Calculated properties

crystal, symmetry, case, functional, result
Ru3Co5, No. 65, -, PBEsol, V/N 11 Å³ per atom
Al5As4Sb, No. 44, +2.4% (001) biaxial strain, GFN1-xTB (tight binding), E_strain 5.275 meV per atom; mean in-plane stress σ_∥ (positive = tensile) 1.487 GPa